1. SrPd₆Ga₁₂ [R3̄m, #166]: r²SCAN reflectance (450 nm) 67 %, reflectance (550 nm) 63 %, reflectance (633 nm) 64 %, reflectance (650 nm) 64 %